* non-crystalline Ge35Se38Te27: DFT (r2SCAN) (remark: a learned potential made the glass) DC dielectric constant 14.914
* non-crystalline HfO2-Ta2O5-TeO2 (41.6 mol% TeO2 and 15.6 mol% Ta2O5, balance HfO2): DFT (r2SCAN) (remark: a learned potential made the glass) DC dielectric constant 18.577
* non-crystalline SiO2-ZnO-Y2O3-Na2O (25.3 mol% ZnO, 6 mol% Y2O3 and 3.8 mol% Na2O, balance SiO2): DFT (r2SCAN) (remark: a learned potential made the glass) DC dielectric constant 7.035
* non-crystalline Nb2O5-TiO2-HfO2 (33.5 mol% HfO2 and 24.2 mol% Nb2O5, balance TiO2): DFT (r2SCAN) (remark: a learned potential made the glass) DC dielectric constant 24.434
* amorphous Ti72Ta28 oxide: DFT (r2SCAN) (remark: a learned potential made the glass) DC dielectric constant 29.399
* non-crystalline In0.52Sn0.48O1.74: DFT (r2SCAN) (remark: a learned potential made the glass) DC dielectric constant 15.782
* non-crystalline N12O7Si81 (2.475 g/cm3): DFT (r2SCAN) (remark: a learned potential made the glass) DC dielectric constant 15.651
* non-crystalline Al0.67Hf0.17La0.16OxNy (N/(N+O) = 0.42): DFT (r2SCAN) (remark: a learned potential made the glass) DC dielectric constant 15.019
* non-crystalline Ta2O5-La2O3 (42 mol% La2O3, balance Ta2O5): DFT (r2SCAN) (remark: a learned potential made the glass) DC dielectric constant 20.080
* amorphous Si46Al29Zr25 oxide: DFT (r2SCAN) (remark: a learned potential made the glass) DC dielectric constant 8.753
* non-crystalline As21Se79: DFT (r2SCAN) (remark: a learned potential made the glass) DC dielectric constant 8.811
* non-crystalline ZnO-In2O3-SnO2-Al2O3 (30.2 mol% SnO2, 17 mol% In2O3 and 8.8 mol% Al2O3, balance ZnO): DFT (r2SCAN) (remark: a learned potential made the glass) DC dielectric constant 14.358
* non-crystalline Hf0.92Si0.08O2: DFT (r2SCAN) (remark: a learned potential made the glass) DC dielectric constant 18.051
* non-crystalline Al0.53Y0.47O1.5: DFT (r2SCAN) (remark: a learned potential made the glass) DC dielectric constant 12.989
* non-crystalline Al2O3-doped ZnO (20.5 mol% Al2O3): DFT (r2SCAN) (remark: a learned potential made the glass) DC dielectric constant 10.855
* non-crystalline Ta2O5-Nb2O5-ZrO2-Ga2O3 (20 mol% Nb2O5, 18.2 mol% ZrO2 and 8.2 mol% Ga2O3, balance Ta2O5): DFT (r2SCAN) (remark: a learned potential made the glass) DC dielectric constant 17.730